DFT results

- ZrWO₄ [Pc]: GGA-PBEsol (remark: doubtful: the cell and its end members may not have kept one structure) mixing energy relative to ZrO₂ and WO₂ in the P21/c structure 53.69 meV per atom